LC-ωPBE predicts that MoBr3 (space group C2/m) (on the lattice of MoCl3) has a max. atomic spin moment m_s of 2.111 μB.

PBEsol gives YbCo2 (space group Fd-3m) (+2% biaxial strain in the (001) plane) a wavenumber of the lowest-lying optical phonon at the Brillouin zone centre (negative if imaginary) of 113.5 1/cm.

PBEsol+D3 gives tetragonal bismuth oxytelluride (space group I4/mmm) (biaxial ε_∥ = +0.8%, (110) plane) a calculated electronic band gap of 0.0 eV.

r2SCAN gives tetragonal CuZnAl₄ (space group I4₁/amd) a calculated electronic band gap of 0.0 eV.

HSE06 predicts that cubic NaAu₃TiTe₄ (space group P4̄3m) has a calculated electronic band gap of 1.4 eV.

PBEsol predicts that cubic MgLuPdAg (space group F4̄3m) has a calculated electronic band gap of 0.0 eV.

PET-OMat-S (machine-learned potential) gives triclinic B₆AsP₃Sb₂ (space group P1) a ΔH_f of 0.0 eV/atom.

r2SCAN gives orthorhombic Sr₂YScNi₄Zn₂ (space group C222) (fixed Sr₂YScPt₄Zn₂ cell) an average nearest-neighbor distance ⟨d_NN⟩ of 2.779 angstrom and a mean distance between the nickel site and the 5 closest atoms of 2.719 angstrom.

HSE06 predicts that orthorhombic SnCGeSi₅ (space group Pmm2) has a mean atomic volume of 19 Å3/atom.

PBEsol gives Ba2HfS2Te2 (space group I4/mmm) a ΔH_f of -1.8 eV/atom.

PET-MAD-S 1.6 (machine-learned potential) predicts that monoclinic ordered CdAs₁.₅P₀.₅ (space group C2) has a mean atomic volume of 25 Å3/atom.

PET-OMat-S (machine-learned potential) predicts that tetragonal MgYCu₂ (space group P4/mmm) has a C44 of 32.95 GPa, a ν (Hill average) of 0.316, a v_L (polycrystal) of 4.190 km/s, a shear sound speed (polycrystalline) of 2.174 km/s and an elastic Debye temperature θ_D of 274.1 K.

PBEsol gives trigonal ordered Cd₀.₂₅Zn₀.₇₅S₀.₇₅Te₀.₂₅ (space group P3m1) a bulk modulus B of 62 GPa.

PBEsol gives Ti2MoRu (space group Fm-3m) a bulk modulus B of 210 GPa.

optB88-vdW predicts that trigonal Ta₂CrRh₉ (space group P3̄m1) has a DOS near E_F (about ±0.4 eV) of 0.865 states/eV per atom, a spin polarization P close to the Fermi level of 24.78 % and a max. atomic spin moment m_s of 2.074 μB.

PBEsol predicts that tetragonal La₂Zn₂PSbO₂ (space group P4mm) has a wavenumber of the lowest-lying optical phonon at the Brillouin zone centre (negative if imaginary) of 63.12 1/cm.

HSE06 gives tetragonal ordered YSc₀.₅In₀.₅N₂ (space group P4mm) (biaxially strained by +2% in the (001) plane, cell otherwise fixed) a calculated electronic band gap of 1.5 eV.

AM05 gives Zn2GeSiN4 (space group I-42m) (-2% uniaxial strain along [001]) an energy relative to the unstrained structure of 2.711 meV per atom and a tension-positive uniaxial stress of -3.826 GPa.

rev-vdW-DF2 gives Sn3SSe3Te2 (space group P3m1) a ΔH_f of -0.2 eV/atom.

HSE06 gives GeSi3 (space group P-4m2) (+1.5% biaxial strain in the (001) plane, other dimensions held) a calculated electronic band gap of 1.0 eV.

r2SCAN predicts that In2CF2 (space group P-3m1) has a wavenumber of the lowest-lying optical phonon at the Brillouin zone centre (negative if imaginary) of 114.6 1/cm.

LDA predicts that tetragonal ordered Cs₀.₅Rb₀.₅BrF (space group I4mm) (at a pressure of 3 GPa) has a calculated min. direct gap of 2.294 eV.

SOGGA predicts that K2TaNbO6 (space group Imm2) (remark: doubtful: it includes the strain energy of another functional's geometry) has a ΔH_f of -2.6 eV/atom.

HSE06 gives tetragonal AuCd₂InS₄ (space group I4̄2m) a ΔH_f of -0.6 eV/atom.